When the band of the wag of CH2 bonded to two C (one mode per cell) at the reacting site after the step O-H* + Si(nPr)Cl3 → O-Si(nPr)Cl2* + HCl on α-cristobalite SiO2(101) with 4.9 single silanols per nm² (1.6 nm² cell) is calculated with r2SCAN+rVV10 (remark: the product may have lower forms), the relative contribution of the named vibration to the band is 65 %.
When the band of the rock of CH3 bonded to C (mixed with the C-C stretch of CH2 bonded to C and Si; wag of CH2 bonded to C and Si; the highest in wavenumber of 3 such; one mode per cell) at the reacting site after the step Si-H* + Si(nPr)Cl3 → Si-Si(nPr)Cl2* + HCl on H-passivated Si(100)-2×1 surface made up of H–Si–Si–H dimers (1.2 nm² per periodic cell) is calculated with r2SCAN+rVV10 (remark: the product may have lower forms), the relative contribution of the named vibration to the band is 38 %.